Compound & Symmetry & Theory & Result \\
\hline
ZnSrBa2 & P4/mmm & r2SCAN & Ba atomic magnetic moment μ(Ba) 0.03 μB; Sr atomic magnetic moment μ(Sr) 0.06 μB; Zn atomic magnetic moment μ(Zn) 0.12 μB \\
CrInS3 & P21/m & HSE06 & calculated bandgap energy 1.6 eV \\
Fe3La2Ge5 & C2/m & r2SCAN & electronic density of states at the Fermi level N(E_F) 0.48 per eV per atom \\
In2CuMg6 & P-62m & r2SCAN & Im ε_inter at ħω = 0.5 eV 86; Im ε_inter at ħω = 0.75 eV 75; Im ε_inter at ħω = 1 eV 39; Im ε_inter at ħω = 1.25 eV 34; Im ε_inter at ħω = 1.5 eV 63; Im ε_inter at ħω = 2 eV 23 \\
Fe4Ti2O9 & P1 & r2SCAN+U & Fe 3d electron count per atom (filled states) 5.9; centroid of the occupied Fe 3d PDOS (E_VBM = 0) -5.34 eV; Ti 3d electron count per atom (filled states) 1.9; centroid of the occupied Ti 3d PDOS (E_VBM = 0) -5.06 eV; O 2p electron count per atom (filled states) 5.1; centroid of the occupied O 2p PDOS (E_VBM = 0) -4.47 eV \\
AuGe4Te5 & I4/mmm & r2SCAN+rVV10 & ħω_p (intraband, unscreened) 4.08 eV; minimum principal-axis bare plasma energy ħω_p,min 3.51 eV; energy of the lowest-lying plasmon 16.90 eV; LSPR quality factor −ε′/ε″ (λ = 633 nm) 0.93; fraction of incident sunlight absorbed by an opaque specimen 23 %; T_vis of a 10 nm film 10 % \\
BaHg(SeO3)2 & R-3 & HSE06 & calculated bandgap energy 3.9 eV \\
C14H18N2O3S & P-1 & HSE06 & calculated smallest direct gap 3.61 eV; calculated E_gap with SO coupling 3.60 eV \\
Al5IrY & P4/mmm & r2SCAN & maximum ρλ over the transport axes 36.0 ×10⁻¹⁶ Ω m² \\
Ga2Zn5Sr5 & C2/m & r2SCAN & elastic stiffness C11 45.7 GPa; elastic stiffness C12 21.5 GPa; elastic stiffness C13 18.1 GPa; elastic stiffness C22 64.7 GPa; elastic stiffness C23 19.9 GPa; elastic stiffness C33 35.5 GPa \\
Al2La2Ca & Cmmm & r2SCAN & avg. Bader charge (Ca) 0.64 e; avg. Bader charge (La) 0.98 e; avg. Bader charge (Al) -1.28 e \\
ScBiK2Se4 & P2/m & r2SCAN+rVV10 & electron effective mass along [010] 0.42 m_e; electron effective mass along an axis tilted 2 degrees from [101] 1.5 m_e; electron effective mass along an axis tilted 7 degrees from [10−1] 18 m_e \\